{"formula": "tetragonal copper aluminum diselenide (110) with a rhombohedral TiNb3O6(10-11) overlayer", "xc": "r2SCAN+rVV10", "work of interfacial separation [J m-2]": 1.16, "shortest interfacial contact distance [Å]": 1.78, "interface dipole barrier [eV]": -1.21}